First-principles data

Compound  System  Functional  Remark  Result
elementary step CH<sub>3</sub>OH* → CH<sub>2</sub>OH* + H* on F-covered Rh(111) with 11.9 preadsorbed F atoms per nm²  A = 1.01 nm²  RPBE//rev-vdW-DF2  includes a transfer of charge that depends on the cell, and is probably overstated; the barrier may be too high, as the path starts above the reactants' lowest state; only an estimate, as no saddle converged  activation energy of the reverse reaction from the separately adsorbed products 1.73 eV
bond scission in SiCl<sub>2</sub>* yielding SiCl* + Cl* on Si-terminated Mo<sub>3</sub>Si(110) after adsorption of an additional 14.8 Si atoms nm⁻²  A = 1.35 nm²  rev-vdW-DF2  this method missed its lab check on clean surfaces' barriers; the surface itself rearranges; the layer rearranges into a higher form than its reference, and a lower one may exist; the layer has a lower arrangement that the search missed  activation energy of the reverse reaction from the separately adsorbed products 0.45 eV
the reaction BH3* → BH2* + H* on Ru(0001) precovered with 11.8 F per nm²  1.02 nm² cell  optB88-vdW//rev-vdW-DF2  the same calculation in rev-vdW-DF2 missed its lab check on clean surfaces' barriers; the barrier may be too high, as the path starts above the reactants' lowest state  activation energy of the reverse reaction from the separately adsorbed products 0.84 eV
Si<sub>3</sub>H<sub>8</sub>* → SiH<sub>3</sub>SiH<sub>2</sub>SiH<sub>2</sub>* + H* step on Ni/Si-terminated NiSi(111) carrying 1.9 preadsorbed acetylacetonate (acac) ligands per nm²  1.54 nm² cell, acac: acetylacetonate  rev-vdW-DF2  this method missed its lab check on clean surfaces' barriers  activation energy of the reverse reaction from the separately adsorbed products 1.46 eV; transition-state energy referenced to the vapor-phase reactant -0.20 eV
the reaction RuCl4* + Si* → RuCl3* + SiCl* on Ru/Si-terminated CsCl-type RuSi(110) precovered with 14.4 Si per nm²  0.97 nm² cell  optB88-vdW//rev-vdW-DF2  the same calculation in rev-vdW-DF2 missed its lab check on clean surfaces' barriers; the surface itself rearranges; the layer rearranges into a higher form than its reference, and a lower one may exist; an adsorbed state may be short-lived; only an estimate, as no saddle converged  activation energy of the reverse reaction from the separately adsorbed products 4.74 eV
the reaction BH3* → BH2* + H* on Ir(111) precovered with 7.8 Cl per nm²  1.03 nm² cell  rev-vdW-DF2  this method missed its lab check on clean surfaces' barriers; the layer rearranges into a higher form than its reference, and a lower one may exist; an adsorbed state may be short-lived; the search may have missed a lower arrangement of the layer; the saddle is mainly another motion than the bond's breaking; further bonds break past the saddle; the top lies below the separated reactants or products  activation energy of the reverse reaction from the separately adsorbed products -0.01 eV
the reaction SiH3CH3* → CH3* + SiH3* on Co/Si-terminated CoSi(100) precovered with 3.2 Me-amd per nm²  1.56 nm² cell, Me-amd: N,N'-dimethylacetamidinate  optB88-vdW//rev-vdW-DF2  the same calculation in rev-vdW-DF2 missed its lab check on clean surfaces' barriers; the layer has a lower arrangement that the search missed  activation energy of the reverse reaction from the separately adsorbed products 1.53 eV; transition-state energy referenced to the vapor-phase reactant 0.87 eV
the reaction HI* → H* + I* on Si-terminated tetragonal WSi2(112) precovered with 4.8 Cl per nm²  1.24 nm² cell  RPBE//rev-vdW-DF2  the surface itself rearranges; the layer rearranges into a higher form than its reference, and a lower one may exist  activation energy of the reverse reaction from the separately adsorbed products 1.23 eV
the reaction SiH3Cl* → SiH3* + Cl* on Si-terminated PtSi(011) (axes b < a < c) precovered with 6.3 Cl per nm²  1.58 nm² cell  rev-vdW-DF2  this method missed its lab check on clean surfaces' barriers; the layer rearranges into a higher form than its reference, and a lower one may exist; the surface itself rearranges  activation energy of the reverse reaction from the separately adsorbed products 1.32 eV
the reaction SiH3CH3* → CH3* + SiH3* on Si-terminated NbSi2(10-12) precovered with 16.9 Nb per nm²  1.53 nm² cell  r²SCAN+rVV10//rev-vdW-DF2  the same calculation in rev-vdW-DF2 missed its lab check on clean surfaces' barriers; the surface itself rearranges; the layer rearranges into a lower form than its reference; an adsorbed state may be short-lived; the layer is metastable; only an estimate, as no saddle converged  activation energy of the reverse reaction from the separately adsorbed products 0.90 eV
the reaction SiH3Cl* → SiH3* + Cl* on Si-terminated MnP-type RhSi(011) (axes b < a < c) precovered with 12.6 Si per nm²  1.58 nm² cell  rev-vdW-DF2  this method missed its lab check on clean surfaces' barriers; the surface itself rearranges; the search may have missed a lower arrangement of the layer  activation energy of the reverse reaction from the separately adsorbed products 1.27 eV
elementary step N<sub>2</sub>O* → NO* + N* on Cl-covered Mo(110) with 8.9 preadsorbed Cl atoms per nm²  A = 1.12 nm²  r²SCAN+rVV10//rev-vdW-DF2  the same calculation in rev-vdW-DF2 missed its lab check on clean surfaces' barriers; the layer rearranges into a higher form than its reference, and a lower one may exist  activation energy of the reverse reaction from the separately adsorbed products 2.23 eV; transition-state energy referenced to the vapor-phase reactant -0.68 eV